Formula & Symmetry & Case & Theory & Remark & Result & measured \\
\hline
AlAuCu$_2$ & P4/mmm, No. 123 & - & SOGGA & - & elastic tensor component C$_{44}$ 91.83 GPa & - \\
tetragonal RhTi & - & - & PET-OMat-S (machine-learned potential) & - & elastic tensor component C$_{44}$ 57.13 GPa; Poisson's ratio (Voigt–Reuss–Hill average) 0.367; longitudinal acoustic velocity (polycrystalline average) 5.533 km s⁻¹; speed of sound (shear waves, polycrystal) 2.532 km s⁻¹; θ$_D$^el 344.7 K & RhTi (phase not stated): Debye temperature = 383 K (calorimetric) \\
Ca2ScCu4Ge3 & P-4m2 & - & MACE-MPA-0 (machine-learned potential) & - & elastic tensor component C$_{44}$ 30.29 GPa; Poisson's ratio (Voigt–Reuss–Hill average) 0.296; longitudinal acoustic velocity (polycrystalline average) 4.573 km s⁻¹; speed of sound (shear waves, polycrystal) 2.459 km s⁻¹; θ$_D$^el 308.8 K & - \\
F$_6$Fr$_2$Hf & P$\bar{3}$m1, No. 164 & - & PET-MAD-S 1.6 (machine-learned potential) & - & elastic tensor component C$_{44}$ 12.65 GPa; Poisson's ratio (Voigt–Reuss–Hill average) 0.294; longitudinal acoustic velocity (polycrystalline average) 2.255 km s⁻¹; speed of sound (shear waves, polycrystal) 1.219 km s⁻¹; θ$_D$^el 144.7 K & - \\
FeMnPdPt & I$\bar{4}$m2, No. 119 & - & SevenNet-l3i5 (machine-learned potential) & not the ground state & elastic tensor component C$_{44}$ 90.30 GPa; Poisson's ratio (Voigt–Reuss–Hill average) 0.350; longitudinal acoustic velocity (polycrystalline average) 4.949 km s⁻¹; speed of sound (shear waves, polycrystal) 2.374 km s⁻¹; θ$_D$^el 326.5 K & - \\
Mg2NiAg & Fm-3m & - & PBEsol & - & elastic tensor component C$_{44}$ 59.94 GPa; Poisson's ratio (Voigt–Reuss–Hill average) 0.332; longitudinal acoustic velocity (polycrystalline average) 4.694 km s⁻¹; speed of sound (shear waves, polycrystal) 2.353 km s⁻¹; θ$_D$^el 313.8 K & - \\
BaSn$_2$SrZn$_2$ & P$\bar{3}$m1, No. 164 & - & MACE-MPA-0 (machine-learned potential) & - & elastic tensor component C$_{44}$ 26.20 GPa; Poisson's ratio (Voigt–Reuss–Hill average) 0.239; longitudinal acoustic velocity (polycrystalline average) 3.346 km s⁻¹; speed of sound (shear waves, polycrystal) 1.960 km s⁻¹; θ$_D$^el 208.1 K & - \\
CuPt$_8$ & I4/mmm, No. 139 & - & EAM (force field) & - & elastic tensor component C$_{44}$ 91.53 GPa; Poisson's ratio (Voigt–Reuss–Hill average) 0.381; longitudinal acoustic velocity (polycrystalline average) 4.276 km s⁻¹; speed of sound (shear waves, polycrystal) 1.875 km s⁻¹; θ$_D$^el 258.2 K & - \\
CLa$_5$Se$_4$ & I4, No. 79 & - & SevenNet-0 (machine-learned potential) & - & elastic tensor component C$_{44}$ 17.84 GPa; Poisson's ratio (Voigt–Reuss–Hill average) 0.309; longitudinal acoustic velocity (polycrystalline average) 4.036 km s⁻¹; speed of sound (shear waves, polycrystal) 2.120 km s⁻¹; θ$_D$^el 235.4 K & - \\
Co$_5$CuRu & I4mm, No. 107 & - & SevenNet-0 (machine-learned potential) & - & elastic tensor component C$_{44}$ 55.55 GPa; Poisson's ratio (Voigt–Reuss–Hill average) 0.365; longitudinal acoustic velocity (polycrystalline average) 4.895 km s⁻¹; speed of sound (shear waves, polycrystal) 2.255 km s⁻¹; θ$_D$^el 334.0 K & - \\
Ag$_4$NiSc$_5$ & P4/mmm, No. 123 & - & PET-OMat-S (machine-learned potential) & - & elastic tensor component C$_{44}$ 42.63 GPa; Poisson's ratio (Voigt–Reuss–Hill average) 0.343; longitudinal acoustic velocity (polycrystalline average) 4.479 km s⁻¹; speed of sound (shear waves, polycrystal) 2.192 km s⁻¹; θ$_D$^el 272.9 K & - \\
Ga3AlBAs5 & R3m & - & PET-OMat-S (machine-learned potential) & - & elastic tensor component C$_{44}$ 38.20 GPa; Poisson's ratio (Voigt–Reuss–Hill average) 0.243; Vickers hardness (empirical model) 6.338 GPa; longitudinal acoustic velocity (polycrystalline average) 5.107 km s⁻¹; speed of sound (shear waves, polycrystal) 2.975 km s⁻¹; θ$_D$^el 351.9 K & - \\
ordered Mo$_{0.5}$W$_{0.5}$Al$_5$ & P312, No. 149 & - & PET-OMat-S (machine-learned potential) & - & elastic tensor component C$_{44}$ 111.0 GPa; Poisson's ratio (Voigt–Reuss–Hill average) 0.214; longitudinal acoustic velocity (polycrystalline average) 7.487 km s⁻¹; speed of sound (shear waves, polycrystal) 4.516 km s⁻¹; θ$_D$^el 597.7 K & - \\
Hf$_2$RhV$_3$ & R$\bar{3}$m, No. 166 & - & PET-OMAD-S (machine-learned potential) & - & elastic tensor component C$_{44}$ 58.21 GPa; Poisson's ratio (Voigt–Reuss–Hill average) 0.375; longitudinal acoustic velocity (polycrystalline average) 4.486 km s⁻¹; speed of sound (shear waves, polycrystal) 2.007 km s⁻¹; θ$_D$^el 269.0 K & - \\
Ti2N2Se & P-3m1 & on the lattice of Ti2N2S & MACE-MPA-0 (machine-learned potential) & - & elastic tensor component C$_{44}$ 85.82 GPa; Poisson's ratio (Voigt–Reuss–Hill average) 0.335; longitudinal acoustic velocity (polycrystalline average) 7.108 km s⁻¹; speed of sound (shear waves, polycrystal) 3.539 km s⁻¹; θ$_D$^el 512.9 K & - \\
BrH$_2$La & R$\bar{3}$m, No. 166 & cell parameters taken from LaH$_2$I & rev-vdW-DF2 & - & elastic tensor component C$_{44}$ 2.20 GPa & - \\
C$_3$Ge$_7$Si$_2$ & P3m1, No. 156 & - & PET-OMAD-S (machine-learned potential) & - & elastic tensor component C$_{44}$ 43.04 GPa; Poisson's ratio (Voigt–Reuss–Hill average) 0.302; Vickers hardness (empirical model) 6.934 GPa; longitudinal acoustic velocity (polycrystalline average) 5.611 km s⁻¹; speed of sound (shear waves, polycrystal) 2.991 km s⁻¹; θ$_D$^el 393.2 K & - \\
GaPdSc & P$\bar{6}$2m, No. 189 & - & PET-OMat-S (machine-learned potential) & - & elastic tensor component C$_{44}$ 54.87 GPa; Poisson's ratio (Voigt–Reuss–Hill average) 0.318; longitudinal acoustic velocity (polycrystalline average) 4.814 km s⁻¹; speed of sound (shear waves, polycrystal) 2.488 km s⁻¹; θ$_D$^el 318.9 K & - \\
CaCuHP & P6$_3$mc, No. 186 & - & MACE-MPA-0 (machine-learned potential) & - & elastic tensor component C$_{44}$ 33.12 GPa; Poisson's ratio (Voigt–Reuss–Hill average) 0.294; longitudinal acoustic velocity (polycrystalline average) 5.561 km s⁻¹; speed of sound (shear waves, polycrystal) 3.005 km s⁻¹; θ$_D$^el 398.4 K & - \\
MnOsTa$_2$ & P4/mmm, No. 123 & - & PET-OMat-S (machine-learned potential) & - & elastic tensor component C$_{44}$ 87.33 GPa; Poisson's ratio (Voigt–Reuss–Hill average) 0.348; longitudinal acoustic velocity (polycrystalline average) 4.722 km s⁻¹; speed of sound (shear waves, polycrystal) 2.279 km s⁻¹; θ$_D$^el 307.1 K & - \\
AgClRaS & P4/nmm, No. 129 & - & PET-MAD-S 1.6 (machine-learned potential) & - & elastic tensor component C$_{44}$ 1.64 GPa; Poisson's ratio (Voigt–Reuss–Hill average) 0.443; longitudinal acoustic velocity (polycrystalline average) 2.816 km s⁻¹; speed of sound (shear waves, polycrystal) 0.902 km s⁻¹; θ$_D$^el 101.6 K & - \\
As$_2$BiIn$_4$Sb & P$\bar{4}$m2, No. 115 & - & MACE-MPA-0 (machine-learned potential) & - & elastic tensor component C$_{44}$ 21.38 GPa; Poisson's ratio (Voigt–Reuss–Hill average) 0.344; longitudinal acoustic velocity (polycrystalline average) 3.314 km s⁻¹; speed of sound (shear waves, polycrystal) 1.615 km s⁻¹; θ$_D$^el 167.0 K & - \\
Ta4Os & I4/m & - & PET-OMat-S (machine-learned potential) & - & elastic tensor component C$_{44}$ 89.93 GPa; Poisson's ratio (Voigt–Reuss–Hill average) 0.338; longitudinal acoustic velocity (polycrystalline average) 4.398 km s⁻¹; speed of sound (shear waves, polycrystal) 2.176 km s⁻¹; θ$_D$^el 281.0 K & - \\
CNVZr & R3m, No. 160 & - & PET-OMAD-S (machine-learned potential) & - & elastic tensor component C$_{44}$ 178.3 GPa; Poisson's ratio (Voigt–Reuss–Hill average) 0.245; longitudinal acoustic velocity (polycrystalline average) 8.261 km s⁻¹; speed of sound (shear waves, polycrystal) 4.803 km s⁻¹; θ$_D$^el 727.9 K & - \\
Mo$_2$N$_4$VZr & P3m1, No. 156 & - & PET-MAD-S 1.6 (machine-learned potential) & - & elastic tensor component C$_{44}$ 235.2 GPa; Poisson's ratio (Voigt–Reuss–Hill average) 0.244; longitudinal acoustic velocity (polycrystalline average) 8.070 km s⁻¹; speed of sound (shear waves, polycrystal) 4.699 km s⁻¹; θ$_D$^el 714.6 K & - \\
InGa2Al3P6 & P3m1 & - & PET-OMat-S (machine-learned potential) & - & elastic tensor component C$_{44}$ 36.59 GPa; Poisson's ratio (Voigt–Reuss–Hill average) 0.258; Vickers hardness (empirical model) 6.525 GPa; longitudinal acoustic velocity (polycrystalline average) 6.320 km s⁻¹; speed of sound (shear waves, polycrystal) 3.610 km s⁻¹; θ$_D$^el 427.9 K & - \\
CoIrV$_6$ & I4/mmm, No. 139 & - & MACE-MPA-0 (machine-learned potential) & - & elastic tensor component C$_{44}$ 90.87 GPa; Poisson's ratio (Voigt–Reuss–Hill average) 0.357; longitudinal acoustic velocity (polycrystalline average) 6.169 km s⁻¹; speed of sound (shear waves, polycrystal) 2.909 km s⁻¹; θ$_D$^el 412.9 K & - \\
Hf$_3$RhSb$_2$Zr$_3$ & P$\bar{6}$2m, No. 189 & - & PET-MAD-S 1.6 (machine-learned potential) & - & elastic tensor component C$_{44}$ 65.91 GPa; Poisson's ratio (Voigt–Reuss–Hill average) 0.294; longitudinal acoustic velocity (polycrystalline average) 4.326 km s⁻¹; speed of sound (shear waves, polycrystal) 2.337 km s⁻¹; θ$_D$^el 279.5 K & - \\
BeCd$_3$S$_2$Te$_2$ & R3m, No. 160 & - & PBEsol & - & elastic tensor component C$_{44}$ 14.03 GPa; Poisson's ratio (Voigt–Reuss–Hill average) 0.349; longitudinal acoustic velocity (polycrystalline average) 3.827 km s⁻¹; speed of sound (shear waves, polycrystal) 1.845 km s⁻¹; θ$_D$^el 207.9 K & - \\
IrMoTaTi & F$\bar{4}$3m, No. 216 & - & r²SCAN & - & elastic tensor component C$_{44}$ 99.70 GPa; Poisson's ratio (Voigt–Reuss–Hill average) 0.289; longitudinal acoustic velocity (polycrystalline average) 5.478 km s⁻¹; speed of sound (shear waves, polycrystal) 2.985 km s⁻¹; θ$_D$^el 396.1 K & - \\
Ge$_4$Ni$_3$ & R$\bar{3}$m, No. 166 & - & SevenNet-l3i5 (machine-learned potential) & - & elastic tensor component C$_{44}$ 43.35 GPa; Poisson's ratio (Voigt–Reuss–Hill average) 0.402; longitudinal acoustic velocity (polycrystalline average) 4.664 km s⁻¹; speed of sound (shear waves, polycrystal) 1.885 km s⁻¹; θ$_D$^el 260.0 K & - \\
Y2CuAl & P4/mmm & - & PET-OMat-S (machine-learned potential) & - & elastic tensor component C$_{44}$ 47.24 GPa; Poisson's ratio (Voigt–Reuss–Hill average) 0.282; longitudinal acoustic velocity (polycrystalline average) 4.626 km s⁻¹; speed of sound (shear waves, polycrystal) 2.550 km s⁻¹; θ$_D$^el 300.7 K & - \\